{"compound": "SiGe (F-43m) with Al on 3.12% of the Si sites (7.3×10²⁰ cm⁻³)", "system": "ordered alloy, periodic array of neutral dopants, at the undoped r2SCAN lattice, no spin-orbit coupling", "method": "r²SCAN", "remark": "not checked against measurements", "energy of the conduction valley at L relative to the band edge (undoped host) [eV]": 0.421, "change on doping in the energy of the conduction valley at L relative to the band edge [eV]": 0.020}
{"compound": "gaseous MoCl(PMe3)2", "system": "name: chlorobis(trimethylphosphine)molybdenum", "method": "ωB97M-V//ωB97X-D3(BJ)", "change in the cation's energy on relaxing from the neutral's geometry [eV]": -0.41, "change in the anion's energy on relaxing from the neutral's geometry [eV]": -0.24}
{"compound": "clean Ta(110) single-crystal surface", "system": "ordered monolayer of the thiol C8H18S (R-SH → RS* + ½ H2, R = octyl), Γ = 4.35 molecules nm⁻², 1/cell", "method": "rev-vdW-DF2", "remark": "not checked against measurements", "reaction energy per molecule (from the uncoated surface and the gas, negative if favourable) [eV]": -3.37, "reaction energy per area (from the uncoated surface and the gas, negative if favourable) [eV/nm²]": -14.6, "work function of the uncoated surface [eV]": 5.03}
{"compound": "3R-MoS2", "space_group": "R3m", "system": "Sn on Mo's site", "method": "DD-RSH-CAM", "transition level above valence band (0/-1) [eV]": 0.26, "transition level below conduction band (0/-1) [eV]": 1.12, "transition level above valence band (-1/-2) [eV]": 0.80, "transition level below conduction band (-1/-2) [eV]": 0.58}
{"compound": "aqueous half-reaction [Fe(CN)4(H2O)2]⁻ + e⁻ ⇌ [Fe(CN)4(H2O)2]²⁻", "system": "ligand, in any protonation state: cyanide", "method": "ωB97M-V/SMD//B3LYP-D4 with no outer waters and a literature proton hydration energy", "remark": "this method missed its lab check; the method's mean absolute error on like measurements is 0.49 V; a species may have a lower form", "standard reduction potential vs SHE [V]": 0.45}
{"compound": "RhAl", "space_group": "Pm-3m", "system": "unsupported (100) film with a thickness of 0.45 nm, made, 3-atomic-layer slab with two Al-terminated surfaces", "method": "r²SCAN", "remark": "the relaxation wasn't fully converged; magnetic here, unlike the bulk, perhaps spuriously; functionals differ widely on its moments", "density of states at the Fermi level [states/(eV atom)]": 0.514}
{"compound": "Gd–Si co-doped polar o-phase HfO2 (Pca2_1) with Gd on 12.5% and Si on 6.25% of cation sites, compensated by vacancies on 3.12% of O sites", "system": "cell and ions relaxed to zero stress, single Hf26Gd4Si2O62 SQS cell", "method": "r2SCAN+rVV10", "remark": "the polar phase is strongly distorted", "density [g/cm³]": 9.586, "effective polar phonon frequency [cm-1]": 219}
{"compound": "non-crystalline Zr2Al2O7", "system": "reaction Al-O + H2O → Al-OH + H-O of one molecule with one Al-O bond, at one 1.81 Å bond of the attacked AlO5 unit, selected for low transition-state energy, the leaving O bound to 1 Al and 2 Zr at 101° and 125° from the bond", "method": "transition-state theory on r2SCAN+rVV10", "remark": "not checked against measurements; a learned potential made the glass; other bonds change too; the search is unsure in glasses with a metal; the attacked bond doesn't fully break; no tunnelling or back reaction", "log10 of the rate constant in s⁻¹ (once the molecule is beside the bond, 400 °C)": 12.7, "log10 of the rate per bond in s⁻¹ (in equilibrium with the gas at 1 bar, 400 °C)": 3.1, "log10 of the rate constant in s⁻¹ (once the molecule is beside the bond, 900 °C)": 13.0, "log10 of the rate per bond in s⁻¹ (in equilibrium with the gas at 1 bar, 900 °C)": 3.8}
{"compound": "cubic BN", "system": "phosphorus interstitial (P_i), q = +1, no scattering by free electrons or holes", "method": "r2SCAN + T-matrix and Boltzmann transport", "remark": "this method missed its lab check on dopants that give free carriers; the defect's scattering is probably a little low", "threshold defect concentration (lowering the lattice thermal conductivity at 300 K by 10%) [cm⁻³]": 2.6e+18, "threshold defect concentration (lowering the lattice thermal conductivity at 300 K by 50%) [cm⁻³]": 3.3e+19}
{"compound": "amorphous InZnO_x (In/Zn = 1/3)", "system": "O vacancy (charge +1; the missing O was bonded to 1 In and 3 Zn; nearest metals Zn at 1.8 Å, Zn at 2.0 Å, Zn at 2.4 Å, In at 2.6 Å and Zn at 3.1 Å)", "method": "LAK on r2SCAN geometries", "remark": "not checked against measurements; a learned potential made the glass; it may ionize in a larger cell; this form is never the stable one in HSE06", "standard deviation of the whole ESR pattern from In, Ga and H hyperfine splittings [mT]": 13.2, "standard deviation of the whole ESR pattern from In, Ga and H hyperfine splittings (without the nucleus that adds most) [mT]": 11.4, "participation ratio of the spin (as a share of a cell of about 150 atoms)": 0.099}
{"compound": "Si(100)(2×1)-Cl, one Cl atop each dimer atom", "system": "etch step (*Ge)SiCl3 + Cl(g) → *Ge• + SiCl4(g) (Cl• breaking the last Si-Ge back bond, from the Si side; once the site has reacted with 2 Cl2; Ge in place of three of the site's Si neighbours), 1.18 nm² surface cell", "method": "HSE06-D3(BJ)//r2SCAN+rVV10 with a ωB97M-V cluster correction", "remark": "not checked against measurements; includes the strain of a crowded layer; without the halogen atom's spin-orbit coupling", "adsorption energy before reaction (negative if bound) [eV]": -0.18}
{"compound": "clean (110) facet of Mo", "system": "reaction Ru(EtCp)(dmpd) → Ru(EtCp)* + dmpd* (Ru(EtCp)(dmpd) = (2,4-dimethylpentadienyl)(ethylcyclopentadienyl)ruthenium), 1.12 nm² supercell", "method": "r2SCAN+rVV10", "remark": "not checked against measurements", "reaction energy (from the separated reactants to the adsorbed products) [eV]": -5.34}
{"compound": "gaseous MoCl2(NMe2)", "system": "name: dichloro(dimethylamido)molybdenum", "method": "ωB97M-V//ωB97X-D3(BJ)", "ground-state spin multiplicity": 4}
{"compound": "O-deficient site (V_O) with added F close to the a-Al2O3/a-In3GaZn2O8 interface", "system": "6.7 Å from interface 2 on the amorphous In3GaZn2O8 side", "method": "r²SCAN", "remark": "one site in one model; shallow levels aren't counted", "stable charge across the gap of amorphous In3GaZn2O8 [e]": 1}
{"compound": "atomic H adsorbed on Si-terminated tetragonal MoSi2(112) precovered with 14.5 O per nm²", "system": "1.24 nm² cell", "method": "optB88-vdW//rev-vdW-DF2", "remark": "the same calculation in rev-vdW-DF2 missed its lab check on clean surfaces; the surface itself rearranges; the layer has a lower arrangement that the search missed; may include a further rebuilding of the surface", "formation energy (against H2(g)) [eV]": -0.68, "change in adsorption energy from the clean surface (positive if weaker) [eV]": -0.14}
{"compound": "La4As3", "space_group": "I-43d", "system": "r2SCAN structure", "method": "r²SCAN", "remark": "without dispersion, so weakly bound layers or chains may lie too far apart", "product ρλ of resistivity and mean free path (constant mean free path) [×10⁻¹⁶ Ω m²]": 22.9}
{"compound": "Si2Cl6 on hydroxylated h-La2O3(0001) (10.0 OH/nm²)", "system": "coverage 0.83 per nm², reacted: split into Si2Cl5 (on O) and Cl (on La), 1 Si-Cl bond opened", "method": "RPBE-D3//r2SCAN+rVV10", "remark": "not checked against measurements; one of several forms of this termination; the surface is metastable, as it has a lower form; other products may be lower", "reactive adsorption energy from the gas (negative if exothermic) [eV]": -2.89}
{"compound": "monoclinic HfO2", "system": "oxygen vacancy complexed with an oxygen vacancy (V_O–V_O), charge -2, on the O site with 4 Hf at 2.14 to 2.25 Å, atom: O with 3 Hf at 2.00 to 2.33 Å, 4.0 Å from the defect", "method": "PBEsol ΔSCF on r2SCAN geometries", "remark": "such values missed their lab check; the ground state's spin is unsure", "core-level O 1s binding-energy shift (relative to the same site in the perfect crystal) [eV]": -0.65, "core-level O 1s binding-energy shift (relative to the mean over O's sites in the perfect crystal) [eV]": -0.89}
{"compound": "gaseous Si(OtBu)", "system": "name: (tert-butoxo)silicon", "method": "B2GP-PLYP-D3(BJ)//ωB97X-D3(BJ)", "remark": "not checked against measurements", "vertical ionization energy [eV]": 6.27, "adiabatic ionization energy [eV]": 5.78, "vertical electron affinity [eV]": 0.16, "adiabatic electron affinity [eV]": 0.33, "anion vertical detachment energy [eV]": 0.47}
{"compound": "Br-atom loss on electron ionization of gaseous POBr (products: PO⁺ + Br + 2 e⁻)", "method": "ωB97M-V//ωB97X-D3(BJ)", "remark": "not checked against measurements", "thermochemical threshold energy at 0 K [eV]": 11.35}
{"compound": "alpha-Al2O3", "space_group": "R-3c", "system": "silver substitutional on aluminum (Ag_Al), q = -2, Ag relaxed off-site, no electron–phonon scattering, defect density 1e20 cm⁻³", "method": "r2SCAN + T-matrix and Boltzmann transport", "remark": "this method missed its lab check on dopants that give free carriers", "mean phonon-defect scattering rate from the mass change alone (2 THz) [ns⁻¹]": 0.83, "mean phonon-defect scattering rate from the mass change alone (3 THz) [ns⁻¹]": 6.9, "mean phonon-defect scattering rate from the mass change alone (4 THz) [ns⁻¹]": 53, "mean phonon-defect scattering rate from the mass change alone (6 THz) [ns⁻¹]": 180, "mean phonon-defect scattering rate from the mass change alone (8 THz) [ns⁻¹]": 81, "mean phonon-defect scattering rate from the mass change alone (12 THz) [ns⁻¹]": 42}
{"compound": "cubic Sc2O3", "space_group": "Ia-3", "system": "hydrogen interstitial complexed with a scandium vacancy (H_i–V_Sc), charge-state-specific ground-state geometry", "method": "HSE06", "remark": "not checked against measurements", "relaxation volume (charge 0) [Å³]": 5.0, "slope of the formation energy with tensile biaxial strain in the (001) plane (charge 0, minimum over orientations) [meV/%]": -111, "slope of the formation energy with tensile biaxial strain in the (001) plane (charge 0, maximum over orientations) [meV/%]": 7, "slope of the formation energy with tensile strain under uniaxial stress along [110] (charge 0, minimum over orientations) [meV/%]": -75, "slope of the formation energy with tensile strain under uniaxial stress along [110] (charge 0, maximum over orientations) [meV/%]": 64}
{"compound": "perovskite polymorph of SrTiO3", "system": "-1% biaxially strained (001) film, I4cm structure, pseudo-cubic axes a ≤ b, single-domain fixed-strain response at 0 K", "method": "LDA", "remark": "the same calculation in r2SCAN+rVV10 missed its lab check; functionals disagree on how polar it is; seems to include a switch that may be irreversible; the cell is polar, so this may be a frozen ferroelectric's response; r2SCAN+rVV10 missed a lab check of how strain shifts anatase's soft mode; omits the quantum motion that keeps real SrTiO3 non-polar", "polarization induced by 1 MV/cm (normal to the film, in the softer sense) [μC/cm²]": 26.08, "energy density stored at 1 MV/cm (normal to the film, in the softer sense) [J/cm³]": 4.76}
{"compound": "SrSn3", "space_group": "R-3m", "system": "r²SCAN geometry", "method": "r2SCAN + Boltzmann transport with a constant mean free path", "remark": "this method missed its lab check", "apparent carrier density from the size of the mean Hall coefficient at 295 K [×10²² cm⁻³]": 0.912, "Hall mobility at 295 K per nm of mean free path [cm²/(V s)]": 2.48}